Ru substituting for Al at the coincidence interface of Al-terminated θ-CuAl2(001) with two sheets of graphene (most stable site, one solute atom per 1.08 nm², matched at 3:20 surface cells, rotated by 15°, graphene strained by 3.5% and -0.4%) was studied in r2SCAN+rVV10 (remark: an idealized interface, with no sites tried inside the graphene), where its minimum Ru-Al distance from the solute equals 2.45 Å, its minimum Ru-Cu distance from the solute equals 2.64 Å and its V_Vor(Ru solute) equals 14.4 Å^3.

Within r2SCAN, Ru substituting for Al at the Σ5 (210)[001] symmetric tilt grain boundary in CsCl-type NiAl (most stable site, one solute atom per 0.73 nm²) is found to have a minimum Ru-Al distance from the solute of 2.60 Å, a minimum Ru-Ni distance from the solute of 2.61 Å, a Bader partial charge of the Ru impurity atom of -1.67 e, a Hirshfeld magnetic moment of the Ru solute of 0.00 μB and a V_Vor(Ru solute) of 13.7 Å^3.